Simulation summary

compound & space group & functional & result \\
\hline
Tl2Pb2InBr7 & Imm2 & r²SCAN+rVV10 & indium 5s occupation number per atom 2.0; DOS-weighted average of E − E_VBM over occupied In 5s states -2.14 eV; indium 5p occupation number per atom 0.7; bromine 4p occupation number per atom 5.4; DOS-weighted average of E − E_VBM over occupied Br 4p states -1.96 eV \\
AlMnNaF6 & P-31c, No. 163 & r²SCAN+U & V/N 11.6 Å^3/atom \\